{"formula": "scheelite ZrGeO4", "case": "V_Ge⁰, 24-atom supercell, elemental reference states", "xc": "DFT-PBE", "remark": "doubtful: it includes the strain energy of another functional's geometry", "defect formation energy [eV]": 10.58}
{"formula": "hexagonal NaPt3B", "sg": "#191", "case": "V_Na⁰ (14-fold site), 30-atom supercell, elemental reference states", "xc": "WC", "remark": "doubtful: it includes the strain energy of another functional's geometry", "defect formation energy [eV]": 1.84}
{"formula": "Ga2PSb", "sg": "P3m1", "xc": "MACE-MPA-0 (machine-learned potential)", "volume [Å³ per atom]": 25.5}
{"formula": "trigonal ordered ZnS0.25Se0.5Te0.25 (11-20)", "sg": "#156", "case": "film thickness 4.1 Å", "xc": "DFT-PBE", "calculated smallest direct gap [eV]": 2.754}